Calculated properties

orthorhombic MgVO3 (Cmcm, no. 63) by DFT-LDA => largest single-site spin moment (m_max) 1.108 Bohr magnetons
tetragonal EuPdGe3 (I4mm, no. 107) by HISS => largest single-site spin moment (m_max) 6.964 Bohr magnetons
MnNiS4 (Imma), N substituting for S (next to 2 Mn and 1 Ni), 12.5% N by HSE (remark: not the ground state; doubtful: the result may have an error that comes from the set-up or the analysis) => largest single-site spin moment (m_max) 3.061 Bohr magnetons
tetragonal ReCr2O6 (P42/mnm, no. 136), (101) facet, 8.0 Å thick by HSE => largest single-site spin moment (m_max) 2.570 Bohr magnetons